Simulation summary

1. Cd2MnI2Cl4 (C2/m): r2SCAN+rVV10 mean I–neighbor distance (3 nearest neighbors) 2.917 Å, mean Cl–neighbor distance (3 nearest neighbors) 2.627 Å
2. Pb4Br4ICl3 (Cm): r2SCAN+rVV10 mean I–neighbor distance (3 nearest neighbors) 3.187 Å, mean Cl–neighbor distance (3 nearest neighbors) 2.940 Å
3. ordered Sr0.5Ca0.5I0.75Br1.25 (Cm, #8): r2SCAN+D3(BJ) mean I–neighbor distance (3 nearest neighbors) 3.182 Å, mean Br–neighbor distance (3 nearest neighbors) 2.992 Å
4. ordered LaPtI0.25Br0.75 (Cm, #8): r2SCAN+D3(BJ) mean I–neighbor distance (3 nearest neighbors) 3.317 Å, mean Br–neighbor distance (3 nearest neighbors) 3.122 Å
5. La4Pt4I3Br (Cm): r2SCAN+D3(BJ) mean I–neighbor distance (3 nearest neighbors) 3.322 Å, mean Br–neighbor distance (3 nearest neighbors) 3.129 Å
6. Mg2V2IBr7 (Cm): r2SCAN+D3(BJ) (remark: not the ground state) mean I–neighbor distance (3 nearest neighbors) 2.821 Å, mean Br–neighbor distance (3 nearest neighbors) 2.660 Å
7. ordered GeI1.25Br0.75 (Cm, #8): r2SCAN+rVV10 mean I–neighbor distance (3 nearest neighbors) 2.994 Å, mean Br–neighbor distance (3 nearest neighbors) 2.840 Å